DFT results

Q: What does r²SCAN give for Ba2IrPdGe (P4/nmm)?
A: The bulk modulus B0 is 44 GPa.

Task: estimate the r²SCAN result for orthorhombic Fe₂CoSi (Pmmm).
Answer: imaginary part of the dielectric constant due to interband transitions at 0.5 eV 46, imaginary part of the dielectric constant due to interband transitions at 0.75 eV 43, imaginary part of the dielectric constant due to interband transitions at 1 eV 32, imaginary part of the dielectric constant due to interband transitions at 1.25 eV 25, imaginary part of the dielectric constant due to interband transitions at 1.5 eV 25 and imaginary part of the dielectric constant due to interband transitions at 2 eV 22

Task: estimate the r2SCAN+rVV10 result for Cs4PbO3 (P21).
Answer: linear pressure coefficient of Eg 116 meV/GPa, calculated derivative of the band gap with respect to ln V -2.49 eV, calculated derivative of the smallest direct gap with respect to ln V -1.54 eV and bulk modulus of elasticity 21.6 GPa

Q: What does r²SCAN give for orthorhombic WMnRhIr (Pmmm)?
A: The maximum ρλ over the transport axes is 8.91 ×10⁻¹⁶ Ω m² and the current spin polarization is -34 %.

Task: estimate the r²SCAN result for tetragonal Sr₂Ir₃AuSn₄ (P-4m2).
Answer: first-neighbor distance r(Ir–Sn) 2.61 Å, first-neighbor distance r(Au–Sn) 2.71 Å and first-neighbor distance r(Sr–Sn) 3.50 Å

Q: What does r²SCAN give for hexagonal VCrPt₆ (P-6m2)?
A: The ΔEf is -0.38 eV per atom.

Q: What does r²SCAN give for hexagonal Mg₄Rh₂SnGe (P-6m2)?
A: The 4d orbital population per Rh atom (occupied states) is 8.7, the rhodium 4d band centre (filled states only, Fermi level at zero) is -2.45 eV, the 5s orbital population per Sn atom (occupied states) is 1.5, the tin 5s band centre (filled states only, Fermi level at zero) is -7.99 eV, the 5p orbital population per Sn atom (occupied states) is 3.4 and the tin 5p band centre (filled states only, Fermi level at zero) is -3.11 eV.

Q: What does r2SCAN shifted to the HSE06 gap give for monoclinic Cs₂Na₂CeO₄ (C2/m)?
A: The RI (long-wavelength limit) is 1.86, the electronic part of the relative permittivity (εel) is 3.45, the RI at 589 nm is 1.90, the long-wavelength Δn is 0.073, the 589 nm birefringence is 0.081 and the Vd is 26.

Task: estimate the r2SCAN+rVV10 result for monoclinic Tl₂B₂Se₇ (C2/c).
Answer: stiffness coefficient c46 0.7 GPa

Q: What does r2SCAN + SOC give for monoclinic ordered Sr₀.₅Ca₀.₅O₂ (C2)?
A: The SOC-induced valence-band spin splitting is 0.00 meV and the SOC-induced conduction-band spin splitting is 1 meV.

Q: What does r2SCAN+rVV10 give for orthorhombic (H₃O)₂H₂P₂O₆ (Pccn)?
A: The electron DOS mass mde is 1.3 m_e, the Nc at room temperature is 3.7e+19 cm^-3, the energy separation between the two lowest conduction bands is 0.13 eV, the valence-band hole effective mass is 3.4 m_e, the mdh* is 7.4 m_e and the VB effective density of states at room temperature is 5e+20 cm^-3.

Q: What does r2SCAN+U give for rhombohedral GdNiO₃ (R-3c)?
A: The imaginary part of the dielectric constant due to interband transitions at 0.5 eV is 4.1, the imaginary part of the dielectric constant due to interband transitions at 0.75 eV is 4.6, the imaginary part of the dielectric constant due to interband transitions at 1 eV is 6.4, the imaginary part of the dielectric constant due to interband transitions at 1.25 eV is 7.0, the imaginary part of the dielectric constant due to interband transitions at 1.5 eV is 6.2 and the imaginary part of the dielectric constant due to interband transitions at 2 eV is 4.7.